According to HSE06 hybrid DFT, the Tl(Pb) defect (site 1 of 4) in Pb₄Sn₂S₃Se₃ in No. 8 (Tl doping level: 25%) has a computed gap between the highest occupied and lowest unoccupied levels of 0.000 eV.

At the r2SCAN+rVV10 level, Co substituting for Ge in Zr3GeO8 in I-42m (1 in 4) shows a computed gap between the highest occupied and lowest unoccupied levels of 0.954 eV.

According to HISS, CsK₁₁Ga₁₂H₁₂ in No. 1 (two solute atoms far from each other) (remark: doubtful) has a computed gap between the highest occupied and lowest unoccupied levels of 0.179 eV.

According to GW (G0W0@r2SCAN), Sn substituting for Ga in CsGaS3 in P21/c (1 in 8) has a computed gap between the highest occupied and lowest unoccupied levels of 1.824 eV.

At the HSE06@PBE level, the Mo(Ta) defect in LiTaO₃ in No. 63 (substituted fraction x = 1/6) shows a computed gap between the highest occupied and lowest unoccupied levels of 2.962 eV, a cell spin magnetic moment of 1 μB and a maximum spin magnetic moment on a single atom of 0.787 μB.

At the HSE06 hybrid DFT level, the Hᵢ (q = 0) defect in Rb₂MnF₅ in No. 123 (supercell size: 32 atoms) shows a computed gap between the highest occupied and lowest unoccupied levels of 0.000 eV.

At the HSE06 hybrid DFT level, Hf-site vanadium in Mg₂HfSnO₆ in No. 146 (substituted fraction x = 1/4) shows a computed gap between the highest occupied and lowest unoccupied levels of 2.979 eV, a cell spin magnetic moment of 1 μB and a maximum spin magnetic moment on a single atom of 0.982 μB.

At the HSE06 hybrid DFT level, a neutral Si vacancy (site 1 of 2) in Ge7Si3 in I-4m2 (50-atom cell) shows a computed gap between the highest occupied and lowest unoccupied levels of 0.000 eV.

According to HISS, the Au(Cu) defect in CuNb₂O₆ in No. 2 (substituted fraction x = 1/4) (remark: not the ground state) has a computed gap between the highest occupied and lowest unoccupied levels of 2.924 eV, a cell spin magnetic moment of 2 μB and a maximum spin magnetic moment on a single atom of 0.806 μB.

At the DFT-LDA level, the Ti(As) defect (6-fold site) in As₂Se₃ in No. 12 (Ti doping level: 8.33%) (remark: doubtful: a missing or small moment may come from starting with too little spin, or none) shows a computed gap between the highest occupied and lowest unoccupied levels of 0.000 eV.

According to DFT-LDA, Pb substituting for Ti in TiBrI2 in Amm2 (1 in 8) has a computed gap between the highest occupied and lowest unoccupied levels of 0.183 eV.

According to r2SCAN meta-GGA, the Au(Bi) defect (3-fold site) in laitakarite (Bi₄Se₃) in No. 166 (substituted fraction x = 1/16) has a computed gap between the highest occupied and lowest unoccupied levels of 0.000 eV.